When Li on the Y site (Li_Y) in cubic yttrium sesquioxide (No. 206) (on the 8a site with 6 O neighbours at a mean 2.28 Å, with the pure elements as reservoirs) is calculated with DFT-HSE06 (remark: a hybrid suits this metal reservoir poorly; not checked against measurements), the formation energy with Fermi level in mid gap is 6.53 eV, the most stable charge with Fermi level in mid gap is -2 e and the formation energy with Fermi level at valence band top (charge -2) is 12.19 eV.
We ran DFT-HSE06 on a pair made of N on the O site and N on the O site (N_O–N_O) in hexagonal lanthanum sesquioxide (No. 164) (in its lowest form at each charge) (remark: the pair may not be bound; not checked against measurements) and found that its relaxation volume (charge -2, Fermi level at the valence band top) is 8.2 Å³, its relaxation volume (charge -2, Fermi level at the conduction band bottom) is 6.5 Å³, its slope of the formation energy with tensile biaxial strain in the (001) plane (charge -2, Fermi level at the valence band top) is -163 meV/%, its slope of the formation energy with tensile strain under uniaxial stress along [100] (charge -2, Fermi level at the valence band top, minimum over orientations) is -32 meV/% and its slope of the formation energy with tensile strain under uniaxial stress along [100] (charge -2, Fermi level at the valence band top, maximum over orientations) is -25 meV/%.
When interstitial Na (Na_i) in cubic scandium sesquioxide (No. 206) is calculated with DD-RSH-CAM (remark: a lower state may be missing; the carriers may be the host's own; a further charge may be stable; this method missed its lab check), the highest stable charge is 1 e and the lowest stable charge is 0.00 e.
We ran r2SCAN + a Boltzmann size-effect model on LaPd (No. 63) ((010) top surface, current along [100], single crystal with fully diffuse surfaces) (remark: not checked against measurements; its bulk resistivity comes from a calculation that missed its lab check) and found that its square-wire resistivity at 295 K (5 nm wide) is 42.2 μΩ cm, its square-wire resistivity at 295 K (10 nm wide) is 32.4 μΩ cm and its square-wire resistivity at 295 K (20 nm wide) is 27.7 μΩ cm.